Computed values

Li11Be2N5 [R3m]
functional: r2SCAN
mass per unit volume: 1.67 g/cm³
E_compound − E_competing phases: 13 meV atom⁻¹
cohesive energy: 3.34 eV per atom

VMo2N2 [I4/mmm]
functional: PBE
elastic shear modulus: 148 GPa
E-modulus: 382 GPa

U2V [P6/mmm]
functional: r2SCAN
elastic shear modulus: 145 GPa
E-modulus: 341 GPa

LiMgSb [P6_3mc]
functional: r2SCANh
net magnetization: 0.00 μB/atom